DFT results

According to optB88-vdW on rev-vdW-DF2 geometries, an ordered monolayer of the thiol C18H38S (R-SH → RS* + ½ H2, R = octadecyl) on (0001) face of bare cobalt (3.81 molecules per nm², 1 per cell) (remark: not checked against measurements; uncertain by about 0.2 μB) has a change in the ferromagnetic slab's spin moment on coating of -0.6 μB per molecule.